{"formula": "berlinite AlPO₄", "sg": "P3₁21, trigonal", "xc": "HSE06", "magnetization M [Bohr magnetons per atom]": 0.00}